| compound | symmetry | system | method | calculated lowest direct bandgap [eV] |
|---|---|---|---|---|
| TeS2 | R-3m | +1.2% uniaxial strain along [11-20] | HSEsol | 1.008 |